Computed values

CdO (Pnma), at the lattice parameters of HgO by PBE+D3 → computed band gap 0.0 eV [measured: unstrained CdO (phase not stated): band gap 0.84 eV (100 K, indirect, thermoreflectance)]
ferberite (FeWO4) (P2/c), spins alternating (001) planes by LAK (remark: doubtful) → density of states within about 0.4 eV of the Fermi level 0.512 states/eV per atom
AuBiTeSe (R3m) by PW91 → energy of formation -0.1 eV per atom
CoAg (P2/m) by DFT (LDA) (remark: doubtful: it includes the strain energy of another functional's geometry) → energy of formation 0.5 eV per atom
CdHg₅Te₆ (C2), ε_biax = +3% in the (001) plane by GLLB-SC → mean electron mass 0.34 electron masses
Cd2SeTe (R3m), -1.5% biaxial strain in the (0001) plane by DFT-PBEsol → strain normal to the (0001) plane 1.314 %
GeSi7 (R3m), -2.25% biaxial strain in the (0001) plane, other dimensions held by DFT-PBEsol → mean distance to the nearest neighbour 2.324 Å, shortest distance from Ge to its first shell of neighbours 2.338 Å, longest distance from Ge to its first shell of neighbours 2.376 Å
Sc₂TaNbO₈ (C2) by DFT-PBEsol → mean electron mass 2.91 electron masses
GeBiSbS₄ (I4̄m2) by DFT-PBEsol → density 5.468 g/cm³, mean distance to the nearest neighbour 2.703 Å, lattice constant a 5.481 Å, lattice constant c 10.75 Å, mean distance from the S site to its first shell of neighbours 2.734 Å
GaAlSb2 (P-4m2), +3% uniaxial strain along [110] by PET-OMat-S (machine-learned potential) (remark: without LO-TO splitting) → top optical phonon 310 cm⁻¹
Cs₂AgBiSb₂ (P4̄m2) by DFT-PBEsol → density 6.022 g/cm³, mean distance to the nearest neighbour 3.287 Å, lattice constant a 5.206 Å, lattice constant c 8.404 Å, mean distance from the Cs site to its 9 nearest neighbours 3.892 Å
Cd₂AsCl (R3m), +2.4% biaxial strain parallel to (0001), zero out-of-plane strain by DFT-PBEsol → energy relative to the unstrained cell 9.575 meV/atom, mean in-plane stress, positive in tension 2.266 GPa
MnB₁₂C₂ (Imma) by DFT-PBE → energy of formation 0.0 eV per atom
tetragonal KNbO₃, [100] axis strained uniaxially by +1% by DFT-PBEsol → computed band gap 1.5 eV
Ge₂SSe, freestanding sheet, biaxially strained in plane by +2% by rev-vdW-DF2 → computed smallest direct gap 1.427 eV
HfZr5Ti4Si6 (Amm2), +1% biaxial strain in the (001) plane by DFT-PBE → longest distance from Si to its first shell of neighbours 3.137 Å, strain normal to the (001) plane -0.537 %